{"compound": "intermetallic Pd5Pt", "space_group": "C2/m", "method": "r²SCAN", "stiffness matrix element C46 [GPa]": -21.9}
{"compound": "LaMgAl", "space_group": "P-62m", "method": "r²SCAN", "average La Bader charge [e]": 1.17, "average Mg Bader charge [e]": 1.23, "average Al Bader charge [e]": -2.40}
{"compound": "thallium plutonium vanadium sulfide (Tl3Pu2VS6)", "space_group": "C2/m", "method": "r²SCAN", "orbital-resolved DOS at E_F for Tl 6s (eV⁻¹ per Tl atom)": 0.003, "orbital-resolved DOS at E_F for Tl 6p (eV⁻¹ per Tl atom)": 0.013, "orbital-resolved DOS at E_F for Pu 6d (eV⁻¹ per Pu atom)": 0.022, "orbital-resolved DOS at E_F for Pu 5f (eV⁻¹ per Pu atom)": 0.22, "orbital-resolved DOS at E_F for V 3d (eV⁻¹ per V atom)": 0.66, "orbital-resolved DOS at E_F for S 3p (eV⁻¹ per S atom)": 0.041}
{"compound": "vanadium nitride (V8N)", "space_group": "P4_2/mnm", "method": "r²SCAN", "bulk modulus B [GPa]": 214}
{"compound": "yttrium nickel sulfide (Y6Ni2S)", "space_group": "P2_1/c", "method": "r²SCAN", "net magnetic moment μ [μB/atom]": 0.14}
{"compound": "RbNa3(O2)4", "space_group": "I4/mmm", "method": "r²SCAN", "net magnetic moment μ [μB/atom]": 0.33}
{"compound": "intermetallic SrPt2Al4", "space_group": "Pnma", "method": "r²SCAN", "number of 5d electrons per platinum atom in filled states": 9.1, "occupied Pt 5d band center relative to the Fermi level [eV]": -3.96, "number of 3p electrons per aluminum atom in filled states": 2.2, "occupied Al 3p band center relative to the Fermi level [eV]": -3.24}
{"compound": "sodium barium silicide (Na2BaSi4)", "space_group": "Ima2", "method": "r²SCAN", "calculated E_g^dir [eV]": 1.43}
{"compound": "intermetallic TiMnIrAl", "space_group": "I-4m2", "method": "r²SCAN", "T_N [K]": 491, "mean-field transition temperature T_MF [K]": 647, "Curie-Weiss temperature θ_CW [K]": -786, "bandwidth of spin-wave excitations [meV]": 116}
{"compound": "intermetallic Ta5Co", "space_group": "Cmmm", "method": "r²SCAN", "real part of the dielectric function at 633 nm": -4.5, "optical dielectric constant (imaginary part, 633 nm)": 21}
{"compound": "Na3Er2SbTe6", "space_group": "C2/m", "method": "r2SCAN+rVV10", "V/N [Å^3/atom]": 30.8}
{"compound": "tantalum rhodium antimonide (Ta4Rh5Sb5)", "space_group": "I-4", "method": "r²SCAN", "number of 5d electrons per tantalum atom in filled states": 3.8, "occupied Ta 5d band center relative to the valence band maximum [eV]": -2.36, "number of 4d electrons per rhodium atom in filled states": 8.3, "occupied Rh 4d band center relative to the valence band maximum [eV]": -3.05, "number of 5s electrons per antimony atom in filled states": 1.5, "occupied Sb 5s band center relative to the valence band maximum [eV]": -9.81}
{"compound": "zirconium iron boride (ZrFe2B2)", "space_group": "I4/mmm", "method": "r²SCAN", "principal EFG component V_zz at the Zr site [×10²¹ V/m²]": -2.42, "zirconium electric field gradient (EFG) asymmetry parameter": 0.00, "size of the Zr NMR quadrupolar coupling C_Q [MHz]": 10.3, "position of the highest-frequency peak in the zirconium NQR spectrum [MHz]": 3.09, "principal EFG component V_zz at the Fe site [×10²¹ V/m²]": -0.42, "iron electric field gradient (EFG) asymmetry parameter": 0.00}
{"compound": "barium cadmium antimonide (BaCdSb)", "space_group": "C2/m", "method": "r2SCAN+SOC", "E_g (r2SCAN+SOC) [eV]": 0.53}
{"compound": "YCoSi", "space_group": "I4/mmm", "method": "r²SCAN", "mean local plus induced spin moment per Co atom [Bohr magnetons]": 0.62}
{"compound": "intermetallic BaCu2Ga", "space_group": "P6_3/mmc", "method": "r²SCAN", "number of 5p electrons per barium atom in filled states": 6.0, "occupied Ba 5p band center relative to the Fermi level [eV]": -14.11, "number of 3d electrons per copper atom in filled states": 9.8, "occupied Cu 3d band center relative to the Fermi level [eV]": -3.13, "number of 4s electrons per gallium atom in filled states": 1.4, "occupied Ga 4s band center relative to the Fermi level [eV]": -6.64}
{"compound": "lead technetium fluoride (Pb2TcF8)", "space_group": "C2/m", "method": "r²SCAN", "mean local plus induced spin moment per Tc atom [Bohr magnetons]": 3}
{"compound": "YAg2F6", "space_group": "C2/m", "method": "r²SCAN", "fully spin-polarised energy range at the top of the valence band [eV]": 0.33, "opposite-spin CBM relative to the overall CBM [eV]": 3.00}
{"compound": "intermetallic Hf3MoZn2", "space_group": "Cmmm", "method": "r²SCAN", "real part of the dielectric function at 633 nm": 8.0, "optical dielectric constant (imaginary part, 633 nm)": 19}
{"compound": "zirconium manganese carbide (ZrMn2C2)", "space_group": "P-3m1", "method": "r²SCAN", "orbital-resolved DOS at E_F for Zr 4d (eV⁻¹ per Zr atom)": 0.27, "orbital-resolved DOS at E_F for Mn 3d (eV⁻¹ per Mn atom)": 0.62, "orbital-resolved DOS at E_F for C 2p (eV⁻¹ per C atom)": 0.12}
{"compound": "ScVO2Cl2", "space_group": "Pmm2", "method": "r2SCAN+U+rVV10", "in-plane effective electron mass m*_e,∥ [m0]": 2.3, "electron DOS mass m_de [m0]": 5.1, "CB effective density of states at 300 K [cm⁻³]": 2.9e+20, "energy offset of the next same-spin conduction band [eV]": 0.92, "effective mass of holes [m0]": 5.7, "hole effective mass parallel to the layers [m0]": 3.9}
{"compound": "intermetallic FeRh5Zn2", "space_group": "I4/mmm", "method": "r²SCAN", "slope of ln(magnetic moment) vs. ln(volume)": 0.62, "B [GPa]": 215}
{"compound": "intermetallic PdPtAuZn", "space_group": "P4mm", "method": "r²SCAN", "remark": "metallic, and in good metals electrons carry most of the heat", "Pugh's ratio B/G": 4.00, "longitudinal wave speed c_L [km s⁻¹]": 3.95, "shear wave velocity [km s⁻¹]": 1.71, "mean acoustic wave velocity [km s⁻¹]": 1.93, "T_Debye [K]": 233, "κ_min [W/m·K]": 0.67}
{"compound": "Mn2Hf3S8", "space_group": "C2/m", "method": "r²SCAN", "bulk modulus B [GPa]": 61}
{"compound": "intermetallic FePt2Au", "space_group": "R-3m", "method": "r²SCAN", "shear modulus μ [GPa]": 51.1, "Young's modulus E [GPa]": 141, "negative ratio of transverse to axial strain": 0.38, "crystal density [g/cc]": 17.5, "B [GPa]": 197, "elastic anisotropy (universal index)": 1.2}
{"compound": "barium magnesium tin silicide (Ba2Mg2SnSi)", "space_group": "P4mm", "method": "r²SCAN", "number of 5p electrons per barium atom in filled states": 6.0, "occupied Ba 5p band center relative to the Fermi level [eV]": -14.22, "number of 5s electrons per tin atom in filled states": 1.7, "occupied Sn 5s band center relative to the Fermi level [eV]": -7.21, "number of 5p electrons per tin atom in filled states": 4.5, "occupied Sn 5p band center relative to the Fermi level [eV]": -1.77}
{"compound": "Sc2NbCo9", "space_group": "R-3m", "method": "r²SCAN", "shortest Co–Co bond length [Å]": 2.37, "nearest-neighbour Nb–Co distance [Å]": 2.76, "nearest-neighbour Sc–Co distance [Å]": 2.76}
{"compound": "Pu(SeO3)2", "space_group": "P2_1/c", "method": "r²SCAN", "E_f [eV per atom]": -1.73}
{"compound": "strontium zinc silicide (SrZn2Si2)", "space_group": "I4/mmm", "method": "r²SCAN", "average Sr Bader charge [e]": 1.37, "average Zn Bader charge [e]": 0.06, "average Si Bader charge [e]": -0.74}
{"compound": "Fe3Al2Si3O12", "space_group": "Cc", "method": "r2SCAN+U", "number of 3d electrons per iron atom in filled states": 6.2, "occupied Fe 3d band center relative to the valence band maximum [eV]": -3.38, "number of 3p electrons per aluminum atom in filled states": 0.7, "occupied Al 3p band center relative to the valence band maximum [eV]": -6.27, "number of 3p electrons per silicon atom in filled states": 0.9, "occupied Si 3p band center relative to the valence band maximum [eV]": -6.07}
{"compound": "intermetallic YPt2Ga", "space_group": "P6_3/mmc", "method": "r²SCAN", "principal EFG component V_zz at the Y site [×10²¹ V/m²]": -4.43, "yttrium electric field gradient (EFG) asymmetry parameter": 0.00, "principal EFG component V_zz at the Ga site [×10²¹ V/m²]": 8.27, "gallium electric field gradient (EFG) asymmetry parameter": 0.00, "size of the Ga NMR quadrupolar coupling C_Q [MHz]": 34.2, "position of the highest-frequency peak in the gallium NQR spectrum [MHz]": 17.1}
{"compound": "C11H10O3N2S", "space_group": "Cm", "method": "HSE", "calculated E_g^dir [eV]": 5.21, "calculated electronic band gap E_g with SOC included [eV]": 5.16}